Q: What does r2SCAN give for PtTi3N (Cmcm, no. 63)?
A: The bulk modulus K is 204 GPa.